Calculated properties

rhombohedral Al2CS (11-20) surface (R3m, No. 160), 6.9 Å film
functional: r2SCAN
E_vac − E_VBM: 4.99 eV

HfTiSi4 (Amm2), (010) surface, 3.6 Å film
functional: PBEsol
surface energy per unit area: 2.24 J m-2

Pt2Pd2Se6TeS (P1)
functional: LDA
remark: doubtful: it includes the strain energy of another functional's geometry
E_mix (ref. PtPdSe3S and PtPdSe3Te, both P21): 12.24 meV/atom

tetragonal SrAu2As2 (100) surface (P4/nmm, No. 129), 4.5 Å film
functional: PBEsol
electronic DOS in a window of about ±0.2 eV centered on the Fermi energy: 0.436 states/eV per atom

tetragonal Hf3ZrO8 (P-4m2, No. 115), Hf-site Ta (site 2 of 2), 1 in 12
functional: PBEsol
remark: doubtful
substitution energy E_sub: 3.49 eV

BeTiB (P-6m2), (11-20) surface, 8.2 Å film
functional: LDA
theoretical Eg: 0.00 eV

tetragonal Zr2CN (110) surface (P4/mmm, No. 123), 13.8 Å film
functional: PBEsol
average nearest-neighbour interatomic distance: 2.255 angstrom
vertical distance between the film's topmost and bottommost nuclei: 11.62 angstrom
minimum distance between any two atoms: 2.159 angstrom

rhombohedral PbSnSeTe (11-20) surface (R3m, No. 160), 4.4 Å film
functional: HSEsol
E_vac − E_VBM: 5.03 eV